We ran DFT (PBEsol) on a Mn atom occupying an In lattice site (site 2 of 2) in InSb-IV (space group Cmcm) (1 out of 12) (remark: doubtful) and found that its substitution energy E_sub is 1.06 eV.

When a Ta atom occupying a Zr lattice site in cubic AlIrMgZr (space group F-43m) (1 out of 8) is calculated with DFT (r2SCAN) (remark: doubtful: the moment doesn't fit the electron count, so bands are partly filled on this k-mesh), the calculated largest gap near E_F is 0.991 eV and the calculated HOMO-LUMO energy gap ΔE_HL is 0.000 eV.

We ran PET-OMat-S (machine-learned potential) on orthorhombic GeRuZr (space group Pnma) and found that its mean atomic volume is 17.0 Å³/atom.

When Sr3Hf2O7 (space group Ccce) is calculated with vdW-DF-cx (remark: doubtful: it includes the strain energy of another functional's geometry), the heat of formation is -3.65 eV per atom.

When orthorhombic In4PdSr (space group Cmcm) is calculated with DFT (r2SCAN), the mean atomic volume is 24.7 Å³/atom.

When a neutral In-on-Ni antisite (site 2 of 2) in Ni6InSb (space group P-6m2) (24-atom cell) is calculated with DFT (r2SCAN), the average nearest-neighbor outward relaxation at the defect site is 0.067 Å and the maximum change in position of a host atom is 0.205 Å.

When a neutral Al antisite on the Co site in tetragonal AgAl4CoNi2 (space group P4/mmm) (32-atom supercell) is calculated with DFT (r2SCAN), the average nearest-neighbor outward relaxation at the defect site is 0.102 Å and the maximum change in position of a host atom is 0.106 Å.

We ran DFT (r2SCAN) on a monoclinic KRbS4Sb2(100) slab (space group C2) (19.0 Å thick layer) and found that its γ_surf is 0.26 J/m^2.

When a Cd atom occupying an Al lattice site (5-fold site) in tetragonal Al4Ba (space group I4/mmm) (-1.5% biaxial strain in the (001) plane, 1/20 doping) is calculated with PET-MAD-S 1.6 (machine-learned potential), the substitution energy E_sub is 0.12 eV.

We ran r2SCAN+rVV10 on Co substituting for Ir in YIrZn (space group Cmcm) (1 in 12) and found that its density of states within about 0.4 eV of the Fermi energy is 0.482 states/eV per atom.

We ran DFT (PBEsol) on an orthorhombic Al5Fe6Mn(010) slab (space group Cmmm) (12.0 Å thick layer) and found that its density of states within about 0.2 eV of the Fermi energy is 1.167 states/eV per atom, its electron spin polarization in an energy window around E_F is -13.60 % and its maximum local spin moment is 1.883 μ_B.

We ran DFT (r2SCAN) on a neutral Pt vacancy defect (next to 2 Ir and 10 Pt) in cubic IrPt7 (space group Fm-3m) (32-atom supercell) and found that its average nearest-neighbor outward relaxation at the defect site is -0.070 Å and its maximum change in position of a host atom is 0.096 Å.